{"formula": "P6/mmm YGa2(10-11) on P42/mnm SnO2(100)", "xc": "r²SCAN+rVV10", "shortest interatomic distance across the interface [Å]": 1.88, "interfacial dipole shift [eV]": -1.77}
{"formula": "film of ThRh3(111) on hexagonal Si3N4(10-10)", "xc": "r²SCAN+rVV10", "shortest interatomic distance across the interface [Å]": 2.10, "interfacial dipole shift [eV]": -1.65}
{"formula": "film of Ni3Sn4(001) on MgSe2(100)", "xc": "r²SCAN+rVV10", "shortest interatomic distance across the interface [Å]": 2.31, "interfacial dipole shift [eV]": -0.50}
{"formula": "film of Ta(100) on BaCu2O2(112)", "xc": "r²SCAN+rVV10", "shortest interatomic distance across the interface [Å]": 1.90, "interfacial dipole shift [eV]": 0.36}